First-principles data

[DFT (LDA)] PtP2 in P-3m1, no. 164 (remark: doubtful): mean Fermi velocity = 9.143 10⁵ m/s
[DFT (LDA)] WMoS2Se2 in P3m1, no. 156, uniaxial strain ∥ [11-20]: +2%, transverse dimensions constant (remark: doubtful): mean electron effective mass = 0.55 electron masses
[LDA (VWN)] ordered Hf0.8Zr0.2C in I4/mmm, no. 139, (001) in-plane biaxial strain of +1.5%, no out-of-plane cell relaxation: density of states within about 0.2 eV of the Fermi level = 0.141 states/eV per atom
[PBE+D3(BJ)] ordered W0.5Mo0.5O2 in P-6m2, no. 187, under uniaxial strain of +0.5% in the [1-100] direction: volume = 11.5 Å³ per atom
[Tersoff (force field)] ordered Ge0.25Si0.75 in P2/m, no. 10, uniaxial strain ∥ [100]: +1%, transverse dimensions constant: energy relative to the unstrained cell = 1.167 meV/atom, uniaxial stress, positive in tension = 1.800 GPa
[PW91] SrBi2SnO6 in R32: computed smallest direct gap = 0.675 eV
[LDA (VWN)] full-Heusler Co2MnSb (remark: doubtful): density of states within about 0.2 eV of the Fermi level = 0.636 states/eV per atom, spin polarisation near the Fermi level = -21.58 %
[DFT (PBEsol)] ordered Sc0.5In0.5N in C2/m, no. 12: formation energy = -0.92 eV per atom